First-principles data

Task: estimate the r2SCAN result for Sb solute at the Σ9(221)[1-10] STGB in fcc Cu (one Cu atom replaced by solute per 0.77 nm² of GB, 2.2 Å from the boundary plane) (remark: this method missed its lab check).
Answer: solute segregation energy, referenced to a substitutional site in bulk Cu (negative values favour segregation) -0.25 eV